First-principles data

CdCo2O3 (C2/m), -1% biaxial strain in the (001) plane by DFT (PBE) → magnetization M 0.00 μB per atom
Eu4In2C (I4_1/amd, tetragonal) by PBE+U → magnetization M 4.09 μB per atom
MnI2 (P-3m1), at 4 GPa by HSE06 hybrid DFT (remark: not the ground state) → magnetization M 1.67 μB per atom
IrCo (R-3m, rhombohedral) by r2SCAN meta-GGA → magnetization M 0.00 μB per atom